Computed values

Task: estimate the PBE0 result for SnClF3 (space group Cmcm) (at 4 GPa).
Answer: computed electronic band gap 4.54 eV